Computed values

WMnRhIr (Pmmm) was studied in r2SCAN meta-GGA, where its 400–700 nm absorption cross section per volume of a sphere in water in the small-particle limit equals 7.0 μm²/μm³ and its 700–1350 nm absorption cross section per volume of a sphere in water in the small-particle limit equals 3.6 μm²/μm³.
Ce4FeO10 (P2/c) was studied in r2SCAN+U, where its electron DOS effective mass equals 2.2 m_0, its NC (300 K) equals 8.3e+19 per cm³, its energy separation to the next conduction band of the same spin equals 0.29 eV, its mh* equals 3.5 m_0, its m*_DOS,h equals 9.0 m_0 and its effective density of states in the valence band at room temperature equals 6.8e+20 per cm³.
C12H14Br2N2O4Zn (P-1) was studied in HSE06 hybrid DFT, where its calculated lowest direct bandgap equals 4.20 eV and its calculated band gap with SOC equals 4.20 eV.
Within r2SCAN meta-GGA, VCr2Ge (P4_2/mmc) is found to have a 400–700 nm absorption cross section per volume of a sphere in water in the small-particle limit of 10 μm²/μm³ and a 700–1350 nm absorption cross section per volume of a sphere in water in the small-particle limit of 3.3 μm²/μm³.
Within r2SCAN meta-GGA, NiPd7Cu4 (P-1) is found to have a PDOS(EF) of nickel 3d orbitals per eV per atom of Ni of 0.85, a PDOS(EF) of palladium 4d orbitals per eV per atom of Pd of 0.60 and a PDOS(EF) of copper 3d orbitals per eV per atom of Cu of 0.18.
BaCuSeF (P4/nmm) was studied in r2SCAN shifted to the HSE06 gap, where its ordinary index no at 589 nm (E ⊥ c) equals 2.52 and its refractive index at 589 nm for light polarized along c equals 2.30.
The 193Ir Mössbauer spectrum of Ba2Rh3IrO12 (R3m) was studied in r2SCAN meta-GGA, where its Ir isomer shift relative to Ir metal equals 0.93 mm/s.
C13H13NOS (Pc) was studied in r2SCAN+rVV10, where its NN H–O separation equals 1.00 angstrom, its NN H–N separation equals 1.02 angstrom, its NN C–H separation equals 1.08 angstrom, its NN C–O separation equals 1.37 angstrom, its closest C–C contact distance equals 1.39 angstrom and its NN C–S separation equals 1.77 angstrom.